Calculated properties

Y + Te system (two neutral atoms in free space), lowest electronic state found, relative to the separated-atom limit | scalar-relativistic ωB97M-V (remark: not checked against measurements) | interatomic potential at 1.4 Å 56.00 eV | interatomic potential at 1.5 Å 38.80 eV | interatomic potential at 1.6 Å 26.52 eV | interatomic potential at 1.8 Å 10.89 eV | interatomic potential at 2 Å 2.659 eV | interatomic potential at 2.2 Å -1.414 eV
Na + Cd system (two neutral atoms in free space), lowest electronic state found, relative to the separated-atom limit | scalar-relativistic CCSD(T) (remark: not checked against measurements) | interatomic potential at 0.5 Å 1035.1 eV | interatomic potential at 0.6 Å 587.5 eV | interatomic potential at 0.7 Å 354.5 eV | interatomic potential at 0.8 Å 225.3 eV | interatomic potential at 0.9 Å 147.9 eV | interatomic potential at 1 Å 96.68 eV
Fe + Pd system (two neutral atoms in free space), lowest electronic state found, relative to the separated-atom limit | scalar-relativistic PBE0 (remark: not checked against measurements) | interatomic potential at 1.3 Å 28.27 eV | interatomic potential at 1.4 Å 17.42 eV | interatomic potential at 1.5 Å 10.17 eV | interatomic potential at 1.6 Å 5.354 eV | interatomic potential at 1.8 Å 0.371 eV | interatomic potential at 2 Å -1.447 eV
isolated B⁰–B⁰ atom pair, lowest electronic state found, relative to the separated-atom limit | scalar-relativistic ωB97M-V (remark: not checked against measurements) | interatomic potential at 1.2 Å 0.010 eV | interatomic potential at 1.3 Å -1.695 eV
Na + Cs system (two neutral atoms in free space), lowest electronic state found, relative to the separated-atom limit | scalar-relativistic ωB97M-V (remark: not checked against measurements) | interatomic potential at 1.2 Å 52.94 eV | interatomic potential at 1.3 Å 38.32 eV | interatomic potential at 1.4 Å 28.01 eV | interatomic potential at 1.5 Å 20.48 eV | interatomic potential at 1.6 Å 14.92 eV | interatomic potential at 1.8 Å 7.864 eV
an isolated pair of neutral Ti and Y atoms, lowest electronic state found, relative to the separate atoms | scalar-relativistic r2SCAN (remark: not checked against measurements; r2SCAN's free Ti atom has a configuration that isn't the lowest in CCSD(T)) | interatomic potential at 1.5 Å 12.11 eV | interatomic potential at 1.6 Å 6.885 eV | interatomic potential at 1.8 Å 1.592 eV | interatomic potential at 2 Å -0.306 eV | interatomic potential at 2.2 Å -1.071 eV
Ge + Kr system (two neutral atoms in free space), lowest electronic state found, relative to the separated-atom limit | scalar-relativistic ωB97M-V (remark: not checked against measurements) | interatomic potential at 2 Å 3.020 eV | interatomic potential at 2.2 Å 1.361 eV | interatomic potential at 2.4 Å 0.561 eV | interatomic potential at 2.6 Å 0.182 eV | interatomic potential at 2.8 Å 0.014 eV
Ru + Cd system (two neutral atoms in free space), lowest electronic state found, relative to the separated-atom limit | scalar-relativistic Hartree-Fock (remark: not checked against measurements) | interatomic potential at 1.4 Å 46.74 eV | interatomic potential at 1.5 Å 32.47 eV | interatomic potential at 1.6 Å 22.50 eV | interatomic potential at 1.8 Å 10.65 eV | interatomic potential at 2 Å 4.841 eV | interatomic potential at 2.2 Å 2.156 eV
Zn + I system (two neutral atoms in free space), lowest electronic state found, relative to the separated-atom limit | scalar-relativistic r2SCAN (remark: not checked against measurements) | interatomic potential at 1.3 Å 44.20 eV | interatomic potential at 1.4 Å 28.68 eV | interatomic potential at 1.5 Å 18.42 eV | interatomic potential at 1.6 Å 11.52 eV | interatomic potential at 1.8 Å 3.741 eV | interatomic potential at 2 Å 0.281 eV
As + Ta system (two neutral atoms in free space), lowest electronic state found, relative to the separated-atom limit | scalar-relativistic LDA (remark: not checked against measurements; lacks spin-orbit coupling, which matters here) | interatomic potential at 1.6 Å 8.022 eV | interatomic potential at 1.8 Å -1.041 eV | interatomic potential at 2 Å -4.506 eV | interatomic potential at 2.2 Å -5.319 eV
Al + Sc system (two neutral atoms in free space), lowest electronic state found, relative to the separated-atom limit | scalar-relativistic r2SCAN (remark: not checked against measurements) | interatomic potential at 0.15 Å 9676.8 eV | interatomic potential at 0.2 Å 5545.7 eV | interatomic potential at 0.25 Å 3490.7 eV | interatomic potential at 0.3 Å 2380.2 eV | interatomic potential at 0.35 Å 1696.9 eV | interatomic potential at 0.4 Å 1194.5 eV
an isolated pair of neutral Ni and As atoms, lowest electronic state found, relative to the separate atoms | scalar-relativistic PBE0 (remark: not checked against measurements) | interatomic potential at 2 Å -1.919 eV
S + Pb system (two neutral atoms in free space), lowest electronic state found, relative to the separated-atom limit | scalar-relativistic r2SCAN (remark: not checked against measurements) | interatomic potential at 0.7 Å 645.1 eV | interatomic potential at 0.8 Å 391.4 eV | interatomic potential at 0.9 Å 242.7 eV
B + Br system (two neutral atoms in free space), lowest electronic state found, relative to the separated-atom limit | scalar-relativistic Hartree-Fock (remark: not checked against measurements) | interatomic potential at 0.125 Å 8363.4 eV | interatomic potential at 0.15 Å 6034.1 eV | interatomic potential at 0.2 Å 3450.1 eV | interatomic potential at 0.25 Å 2186.9 eV | interatomic potential at 0.3 Å 1499.5 eV | interatomic potential at 0.35 Å 1067.1 eV
an isolated pair of neutral O and Na atoms, lowest electronic state found, relative to the separate atoms | scalar-relativistic MP2 (remark: not checked against measurements) | interatomic potential at 1.4 Å 1.401 eV | interatomic potential at 1.5 Å -0.353 eV | interatomic potential at 1.6 Å -1.417 eV
an isolated pair of neutral S and Co atoms, lowest electronic state found, relative to the separate atoms | scalar-relativistic r2SCAN (remark: not checked against measurements; r2SCAN's free Co atom has a configuration that isn't the lowest in CCSD(T)) | interatomic potential at 1.4 Å 4.819 eV | interatomic potential at 1.5 Å 0.921 eV | interatomic potential at 1.6 Å -1.518 eV | interatomic potential at 1.8 Å -3.713 eV